Simulation summary

r2SCAN run on NbZrGaO6 in P4_2nm, No. 102 finished: density = 5.60 g/cc, decomposition energy ΔE_d (compound minus competing phases) = 59 meV per atom, cohesive energy (E_coh) = 6.43 eV/atom
r2SCAN run on InAlBi2 in I-42d finished: density = 6.60 g/cc, decomposition energy ΔE_d (compound minus competing phases) = 2 meV per atom, cohesive energy (E_coh) = 2.68 eV/atom, Fermi-level density of states = 0.00 per eV per atom
r2SCAN run on NaYZrS4 in P2/m finished: density = 3.25 g/cc, decomposition energy ΔE_d (compound minus competing phases) = 45 meV per atom, cohesive energy (E_coh) = 5.19 eV/atom
r²SCAN+U run on AgMnAs2O7 in P21/c finished: density = 4.93 g/cc, decomposition energy ΔE_d (compound minus competing phases) = 11 meV per atom
r2SCAN run on Ba2CN2Cl2 in C2/m, No. 12 finished: density = 3.67 g/cc, decomposition energy ΔE_d (compound minus competing phases) = -28 meV per atom, cohesive energy (E_coh) = 5.24 eV/atom
r2SCAN run on Ru3V in P6_3/mmc, No. 194 finished: density = 10.94 g/cc, decomposition energy ΔE_d (compound minus competing phases) = 71 meV per atom, cohesive energy (E_coh) = 6.01 eV/atom, Fermi-level density of states = 1.25 per eV per atom
vdW-DF3-opt2 run on AuAsS in P2_1/c, No. 14 finished: density = 7.38 g/cc, decomposition energy ΔE_d (compound minus competing phases) = 190 meV per atom
r2SCAN run on GaPtEu in Pnma, No. 62 finished: density = 11.12 g/cc, decomposition energy ΔE_d (compound minus competing phases) = -29 meV per atom, cohesive energy (E_coh) = 4.57 eV/atom, Fermi-level density of states = 0.98 per eV per atom
r2SCAN run on HoCoAl2 in Cmcm finished: density = 6.68 g/cc, decomposition energy ΔE_d (compound minus competing phases) = 8 meV per atom, Fermi-level density of states = 0.72 per eV per atom
r2SCAN run on Ca2GaSbN4 in Pmn21 finished: density = 4.45 g/cc, decomposition energy ΔE_d (compound minus competing phases) = 132 meV per atom, cohesive energy (E_coh) = 4.17 eV/atom
r2SCAN run on Cu3Zr3O in Fd-3m, No. 227 finished: density = 7.71 g/cc, decomposition energy ΔE_d (compound minus competing phases) = 52 meV per atom, cohesive energy (E_coh) = 5.43 eV/atom, Fermi-level density of states = 0.74 per eV per atom
r2SCAN run on scheelite-type BaMoO4 in I41/a finished: density = 4.91 g/cc, decomposition energy ΔE_d (compound minus competing phases) = -116 meV per atom, cohesive energy (E_coh) = 5.93 eV/atom [measured: density = 4.975 g/cm³ (298 K)]
r2SCAN run on SrCa2Rh6P6 in Immm finished: density = 6.36 g/cc, decomposition energy ΔE_d (compound minus competing phases) = 72 meV per atom, cohesive energy (E_coh) = 4.96 eV/atom, Fermi-level density of states = 0.56 per eV per atom
r2SCAN run on antiperovskite Mn3SnN in Pm-3m finished: density = 7.24 g/cc, decomposition energy ΔE_d (compound minus competing phases) = -8 meV per atom, cohesive energy (E_coh) = 3.88 eV/atom, Fermi-level density of states = 0.32 per eV per atom
r2SCAN run on Bi2Sr2Se5 in P-3m1, No. 164 finished: density = 5.97 g/cc, decomposition energy ΔE_d (compound minus competing phases) = 32 meV per atom, cohesive energy (E_coh) = 3.58 eV/atom
r²SCAN+rVV10 run on PbS3 in P21/m finished: density = 4.95 g/cc, decomposition energy ΔE_d (compound minus competing phases) = 84 meV per atom, cohesive energy (E_coh) = 3.33 eV/atom